r2SCAN run on monoclinic Li2KCs3P2 (Pm, monoclinic) finished: mean Li-site bond distance (CN = 2) = 2.398 angstrom